- Zn6S3Te2Se [#5]: LDA (remark: doubtful: it includes the strain energy of another functional's geometry) E_form -0.63 eV atom⁻¹
- BaPtGa3 [I4mm]: PET-OMAD-S (machine-learned potential) E_form -0.65 eV atom⁻¹
- Zn2AuHf [#225]: HSE E_form -0.19 eV atom⁻¹
- Zn6Pd3ZrHf2 [#44]: r²SCAN+rVV10 E_form -0.46 eV atom⁻¹
- TiTa2Mg [#123]: HSE E_form 0.19 eV atom⁻¹
- YSeF (yttrium fluoroselenide) [#62]: optB86b-vdW (remark: doubtful: it includes the strain energy of another functional's geometry) E_form -2.98 eV atom⁻¹
- CoRuZrP2 [#119]: AM05 (remark: doubtful: it includes the strain energy of another functional's geometry) E_form -0.96 eV atom⁻¹
- HgCdC4N4Se4 [#82]: r²SCAN+D3(BJ)-ATM (remark: doubtful: it includes the strain energy of another functional's geometry) E_form 0.22 eV atom⁻¹